formula & space group & case & theory & remark & result \\
\hline
single Ru adatom on the Ru/Co(0001) surface alloy with 25% Ru in the top layer & - & - & RPBE & not checked against measurements; the added element's arrangement is assumed & hopping diffusion barrier in the easiest direction 0.374 eV \\
m-zirconium(IV) oxide & - & rhodium at the zirconium position, spin state with total moment 1 μB for defect charge -4 and 0 μB for defect charge -5, metastable form of the defect at charge -4 & r2SCAN & one charge is never the lowest (negative U); it has rearranged away from the named sites; a lower electronic state was found; such energies were too low in their lab check & vertical photoionization energy (electron release from charge -5) 1.50 eV \\
zinc-blende indium monoarsenide & F4̄3m, no. 216 & germanium at the arsenic position, Δμi = 0 for all elements, relative to the elemental phases & HSE06 & not checked against measurements & formation energy with Fermi level in mid gap 1.62 eV; most stable charge with Fermi level in mid gap -1 e; formation energy with Fermi level at valence band top (charge 0) 1.65 eV; formation energy with Fermi level at valence band top (charge -1) 1.83 eV \\
monoclinic P21/c phase of ZrO₂ with 12.5% of its cations replaced by germanium atoms grouped on neighbouring sites & - & Zr₂₈Ge₄O₆₄ supercell, zero stress & PBEsol & - & mean static permittivity (at fixed strain) 21.0; lowest principal static permittivity (at fixed strain) 17.8; middle principal static permittivity (at fixed strain) 21.6; highest principal static permittivity (at fixed strain) 23.7 \\
Heusler LuNi₂Sn & - & structure optimized with r2SCAN & PBEsol + Boltzmann transport with a constant mean free path & not checked against measurements & transverse orbital magnetoresistance Δρ/ρ (averaged over three axes, with field times mean free path at 100 T nm) 1.8 %; transverse orbital magnetoresistance Δρ/ρ (averaged over three axes, with field times mean free path at 1000 T nm) 42 %; longitudinal orbital magnetoresistance Δρ/ρ (averaged over three axes, with field times mean free path at 100 T nm) 0.97 %; longitudinal orbital magnetoresistance Δρ/ρ (averaged over three axes, with field times mean free path at 1000 T nm) 18 % \\
(100) face of bare copper & - & ordered monolayer of the carboxylic acid C3H6O2 (R-COOH → RCOO* + ½ H2, R = ethyl), packing density 5.26 molecules/nm², 2 per supercell & r2SCAN+rVV10 on rev-vdW-DF2 geometries & this kind of calculation missed its lab check; such changes were mostly too negative & change in work function on coating -0.89 eV \\
amorphous mixed oxide of indium, gallium and zinc in the atomic proportions 2:2:1 & - & O atom (bonded to 2 In, 1 Ga and 1 Zn; 3.92 Å from the defect) at interstitial H (charge -1; as a hydroxyl; nearest metals In at 2.6 Å, In at 2.6 Å, In at 2.8 Å, Zn at 3.1 Å and In at 3.2 Å) & HSE06 on r2SCAN geometries & such values missed their lab check; a learned potential made the glass; metals trap two of the electrons, and in HSE06 such forms are almost never as stable as charge +1; includes a lasting rearrangement of the glass; the sign means little, as η is near 1 & quadrupole coupling C_Q of ¹⁷O 3.20 MHz \\
α-cristobalite SiO₂ (101) with a trimethylsiloxy grafting density of 2.4 nm⁻² and a surface OH density of 2.4 nm⁻² & - & adsorbed atomic O, 0.61 nm⁻² coverage & r2SCAN on r2SCAN+rVV10 geometries & one of several forms of this termination; at best metastable, as a reacted form is lower; a bond of the surface opens & shift of the vacuum level by the adsorbate (relative to the adsorbate-free surface) -0.02 eV \\